Computed values

At the r²SCAN+rVV10 level, the etch step (*O)SiF3 + HCl(g) + NH3(g) → *OH + NH3(g) + SiClF3(g) (HCl breaking the last Si-O back bond, with NH3 as the proton's relay; once the site has reacted with 2 HF) on hydroxylated α-cristobalite SiO2(101) (4.9 OH/nm², single silanols) (simulation cell of 1.63 nm²) shows a slab HOMO energy vs. vacuum before the reaction step of -8.26 eV, a pre-reaction lowest unoccupied energy level of the slab with respect to vacuum of -1.62 eV, a vacuum-aligned highest occupied level of the product slab, free of gaseous products of -8.05 eV and a bottom of the slab's unoccupied states relative to vacuum at the end of the step, with any evolved gas removed of -1.48 eV.